Formula & Case & Theory & Remark & Relative electronic energy of the singlet (triplet = 0) [eV] \\
\hline
gaseous Ir(MeCp) & name: (methylcyclopentadienyl)iridium & PBE0-D3(BJ)//ωB97X-D3(BJ) & the singlet is spin-contaminated, so the true gap is probably about twice this & 0.27 \\
gaseous TeMe⁺ & triplet, cation of: methyltellurium & r²SCAN-D4//ωB97X-D3(BJ) & the singlet is spin-contaminated, so the true gap is probably about twice this & 0.35 \\
gaseous NiHF & name: fluorohydridonickel & B2GP-PLYP-D3(BJ)//ωB97X-D3(BJ) & the singlet is spin-contaminated, so the true gap is probably about twice this & 0.76 \\
gaseous ScI & name: scandium monoiodide & ωB97M-V//ωB97X-D3(BJ) & the singlet is spin-contaminated, so the true gap may differ much; a ground state's spin is unsure & -0.03 \\
gaseous Ni(MeCp)2 & name: bis(methylcyclopentadienyl)nickel & B2GP-PLYP-D3(BJ)//ωB97X-D3(BJ) & the singlet is spin-contaminated, so the true gap is probably about twice this & 0.41 \\
gaseous MoCpBr2⁻ & triplet, anion of: dibromo(cyclopentadienyl)molybdenum & B2GP-PLYP-D3(BJ)//ωB97X-D3(BJ) & the singlet is spin-contaminated, so the true gap may differ much & 0.33 \\
gaseous CrOBr⁺ & triplet, cation of: bromooxochromium & PBE0-D3(BJ)//ωB97X-D3(BJ) & the singlet is spin-contaminated, so the true gap is probably about twice this; a ground state's spin is unsure & 0.45 \\
gaseous CH3OO⁺ & triplet, cation of: methylperoxyl radical & PBE0-D3(BJ)//ωB97X-D3(BJ) & the singlet is spin-contaminated, so the true gap may differ much; the ion is at best metastable & 0.21 \\
gaseous GeI⁻ & triplet, anion of: iodogermylidyne radical & PBE0-D3(BJ)//ωB97X-D3(BJ) & the singlet is spin-contaminated, so the true gap is probably about twice this & 0.25 \\
gaseous TiCp(NMe2) & name: (cyclopentadienyl)(dimethylamido)titanium & ωB97M-V//ωB97X-D3(BJ) & the singlet is spin-contaminated, so the true gap is probably about twice this & 0.29 \\
gaseous CrCl3⁺ & triplet, cation of: chromium trichloride & PBE0-D3(BJ)//ωB97X-D3(BJ) & the singlet is spin-contaminated, so the true gap is probably about twice this & 0.47 \\
gaseous WCl2(OH)⁺ & triplet, cation of: dichloro(hydroxo)tungsten & PBE0-D3(BJ)//ωB97X-D3(BJ) & the singlet is spin-contaminated, so the true gap may differ much; a ground state's spin is unsure & 0.13 \\